With r²SCAN, we obtain for ZrMoP (space group P-62m) a compression modulus of 206 GPa. Calculations on RbFe₂Te₃ (space group Cmcm) with r2SCAN+rVV10 yield a compression modulus of 20 GPa. With r²SCAN, we obtain for CaGaN (space group P4/nmm) a compression modulus of 84 GPa. Calculations on SrIr2In2 (space group I4/mmm) with r²SCAN yield a compression modulus of 107 GPa. Calculations on Sr₂C₃ON₄(CO₃) (space group P1) with r2SCAN+rVV10 yield a compression modulus of 69 GPa. With PBE, we obtain for SmRu₂SiP (space group I4mm) a compression modulus of 154 GPa. Calculations on ZrNi₂Zn₃ (space group P6/mmm) with r²SCAN yield a compression modulus of 142 GPa. With PBE, we obtain for LuIr3Be2 (space group P6/mmm) a compression modulus of 188 GPa. With r2SCAN+rVV10, we obtain for sodium hydroxide (NaOH) (space group Pbcm) a compression modulus of 46 GPa. With r²SCAN, we obtain for LaIrP (space group I4₁md) a compression modulus of 138 GPa. Calculations on Nd₂AlO₃N (space group I4mm) with PBE yield a compression modulus of 173 GPa. With r²SCAN, we obtain for LaWRu₄Ge₃ (space group I4mm) a compression modulus of 173 GPa.